Computed values

Within DFT-PBE, the (100) surface of CoPtNi in Imm2 (4.0 Å film) is found to have an average nearest-neighbour interatomic distance of 2.439 Å, a separation of the film's two opposite outermost atomic planes of 2.641 Å and a minimum atomic pair distance r_min of 2.268 Å.

Within DFT-PBE, the VAlBi(0001) surface in P3112 (7.2 Å film) is found to have an average nearest-neighbour interatomic distance of 2.724 Å, a separation of the film's two opposite outermost atomic planes of 5.760 Å and a minimum atomic pair distance r_min of 2.646 Å.

Within PBE+D3(BJ), a 2D slab of MgNSe3 in R-3 (1 layer) is found to have an average nearest-neighbour interatomic distance of 2.053 Å, a thickness t measured between outermost atomic centres of 3.318 Å and a unit-cell edge length a of 5.991 Å.

Within DFT-PBE, the CSi4(110) surface in C2/m (4.8 Å film) is found to have an average nearest-neighbour interatomic distance of 2.041 Å, a separation of the film's two opposite outermost atomic planes of 3.665 Å and a minimum atomic pair distance r_min of 1.328 Å.

the theta-aluminum(III) oxide(100) surface (11.6 Å film) was studied in DFT-PBE, where its average nearest-neighbour interatomic distance equals 1.800 Å, its separation of the film's two opposite outermost atomic planes equals 9.709 Å and its minimum atomic pair distance r_min equals 1.763 Å.

Within DFT-PBEsol, the NaCl-type barium monosulfide(110) surface (11.2 Å film) is found to have an average nearest-neighbour interatomic distance of 3.079 Å, a separation of the film's two opposite outermost atomic planes of 8.772 Å and a minimum atomic pair distance r_min of 3.047 Å.

Within DFT-PBE, the Sr2HfO4(010) surface in Pbam (10.3 Å film) is found to have an average nearest-neighbour interatomic distance of 2.187 Å, a separation of the film's two opposite outermost atomic planes of 8.790 Å and a minimum atomic pair distance r_min of 2.047 Å.

the TaWSi4(100) surface in C2/m (4.0 Å film) was studied in DFT-PBEsol, where its average nearest-neighbour interatomic distance equals 2.527 Å, its separation of the film's two opposite outermost atomic planes equals 2.488 Å and its minimum atomic pair distance r_min equals 2.488 Å.

the PdNiSi2(010) surface in P21/m (8.5 Å film) was studied in DFT-PBEsol, where its average nearest-neighbour interatomic distance equals 2.284 Å, its separation of the film's two opposite outermost atomic planes equals 6.630 Å and its minimum atomic pair distance r_min equals 2.206 Å.

Within DFT-r2SCAN, the (101) surface of ZrO2 in P42/nmc (5.9 Å film) is found to have an average nearest-neighbour interatomic distance of 2.082 Å, a separation of the film's two opposite outermost atomic planes of 4.537 Å and a minimum atomic pair distance r_min of 2.039 Å.

the Heusler MnNi2Sn(110) surface (8.4 Å film) was studied in DFT-PBEsol, where its average nearest-neighbour interatomic distance equals 2.503 Å, its separation of the film's two opposite outermost atomic planes equals 6.931 Å and its minimum atomic pair distance r_min equals 2.453 Å.

the InAlN2(11-20) surface in R-3m (6.2 Å film) was studied in DFT-PBEsol, where its average nearest-neighbour interatomic distance equals 1.971 Å, its separation of the film's two opposite outermost atomic planes equals 4.980 Å and its minimum atomic pair distance r_min equals 1.890 Å.

A thin (110)-oriented layer of BaCl2 (barium dichloride) (about 10 Å thick, with Sr for the outermost Ba) was studied in DFT-PBE, where its average nearest-neighbour interatomic distance equals 2.986 Å, its thickness t measured between outermost atomic centres equals 7.728 Å and its distance from a substituent to the closest unsubstituted atom of the slab equals 2.878 Å.

Within DFT-r2SCAN, a (001)-oriented surface of In (indium metal) in I4/mmm (15.7 Å film) is found to have an average nearest-neighbour interatomic distance of 3.282 Å, a separation of the film's two opposite outermost atomic planes of 13.52 Å and a minimum atomic pair distance r_min of 3.270 Å.

the Cs2Rb(010) surface in Fmmm (7.5 Å film) was studied in DFT-PBEsol, where its average nearest-neighbour interatomic distance equals 5.003 Å, its separation of the film's two opposite outermost atomic planes equals 3.976 Å and its minimum atomic pair distance r_min equals 4.862 Å.

Within DFT-PBEsol, a thin (110)-oriented layer of ThSiO4 (thorium(IV) silicate) (about 13 Å thick, with S for the outermost O) is found to have an average nearest-neighbour interatomic distance of 1.829 Å, a thickness t measured between outermost atomic centres of 13.01 Å and a distance from a substituent to the closest unsubstituted atom of the slab of 2.080 Å.

A thin (11-20)-oriented layer of Al4C2Si (about 7 Å thick (on the ordered crystal's own axes), with Ge for the outermost Si) was studied in DFT-PBE, where its average nearest-neighbour interatomic distance equals 2.040 Å, its thickness t measured between outermost atomic centres equals 6.606 Å and its distance from a substituent to the closest unsubstituted atom of the slab equals 2.472 Å.

Within DFT-PBEsol, the MnVP2(010) surface in Pmn21 (5.3 Å film) (remark: doubtful) is found to have an average nearest-neighbour interatomic distance of 2.310 Å, a separation of the film's two opposite outermost atomic planes of 4.355 Å and a minimum atomic pair distance r_min of 2.303 Å.

A sheet of SnCuS2 in P4mm (1 layer) was studied in rev-vdW-DF2, where its average nearest-neighbour interatomic distance equals 2.407 Å, its thickness t measured between outermost atomic centres equals 1.852 Å and its unit-cell edge length a equals 4.549 Å.

Within DFT-PBE, the PbSn4Te5(110) surface in I4/mmm (6.4 Å film) is found to have an average nearest-neighbour interatomic distance of 2.970 Å, a separation of the film's two opposite outermost atomic planes of 3.355 Å and a minimum atomic pair distance r_min of 2.950 Å.

The (110) surface of MnCuZn2 in P4/mmm (3.8 Å film) was studied in DFT-PBE, where its average nearest-neighbour interatomic distance equals 2.598 Å, its separation of the film's two opposite outermost atomic planes equals 1.951 Å and its minimum atomic pair distance r_min equals 2.567 Å.

Within DFT-PBEsol, the (11-20) surface of Fe2SeTe in P-6m2 (7.8 Å film) is found to have an average nearest-neighbour interatomic distance of 2.410 Å, a separation of the film's two opposite outermost atomic planes of 8.425 Å and a minimum atomic pair distance r_min of 2.341 Å.

Within DFT-PBEsol, a thin (111)-oriented layer of RuGe2 (about 14 Å thick, with Ag for the outermost Ge) is found to have an average nearest-neighbour interatomic distance of 2.435 Å, a thickness t measured between outermost atomic centres of 10.93 Å and a distance from a substituent to the closest unsubstituted atom of the slab of 2.564 Å.

Within DFT-r2SCAN, the Pb2TeS(11-20) surface in R-3m (10.9 Å film) is found to have an average nearest-neighbour interatomic distance of 2.914 Å, a separation of the film's two opposite outermost atomic planes of 9.162 Å and a minimum atomic pair distance r_min of 2.797 Å.

Within DFT-PBEsol, the orthorhombic platinum monosilicide(010) surface (5.4 Å film) is found to have an average nearest-neighbour interatomic distance of 2.376 Å, a separation of the film's two opposite outermost atomic planes of 3.497 Å and a minimum atomic pair distance r_min of 2.359 Å.

Within DFT (LDA), the PdNiGeSi(010) surface in Pmc21 (17.7 Å film) is found to have an average nearest-neighbour interatomic distance of 2.332 Å, a separation of the film's two opposite outermost atomic planes of 16.35 Å and a minimum atomic pair distance r_min of 2.295 Å.

The (100) surface of Rh2GeSi in Pmn21 (9.6 Å film) was studied in DFT-PBE, where its average nearest-neighbour interatomic distance equals 2.411 Å, its separation of the film's two opposite outermost atomic planes equals 8.007 Å and its minimum atomic pair distance r_min equals 2.349 Å.

The (100) surface of RuCoSi2 in P21 (9.2 Å film) was studied in DFT-PBE, where its average nearest-neighbour interatomic distance equals 2.317 Å, its separation of the film's two opposite outermost atomic planes equals 8.009 Å and its minimum atomic pair distance r_min equals 2.300 Å.

the Li2RhGa(110) surface in F-43m (4.2 Å film) was studied in DFT-PBEsol, where its average nearest-neighbour interatomic distance equals 2.507 Å, its separation of the film's two opposite outermost atomic planes equals 3.071 Å and its minimum atomic pair distance r_min equals 2.403 Å.

Within DFT (LDA), the LaNiSi(110) surface in I41md (5.8 Å film) is found to have an average nearest-neighbour interatomic distance of 2.438 Å, a separation of the film's two opposite outermost atomic planes of 4.211 Å and a minimum atomic pair distance r_min of 2.196 Å.

Within DFT-PBE, the (001) surface of ZnBi in Pbca (4.2 Å film) is found to have an average nearest-neighbour interatomic distance of 2.650 Å, a separation of the film's two opposite outermost atomic planes of 2.368 Å and a minimum atomic pair distance r_min of 2.608 Å.

Within DFT-PBEsol, the CoPtNiAl3(010) surface in Amm2 (8.2 Å film) is found to have an average nearest-neighbour interatomic distance of 2.460 Å, a separation of the film's two opposite outermost atomic planes of 6.387 Å and a minimum atomic pair distance r_min of 2.398 Å.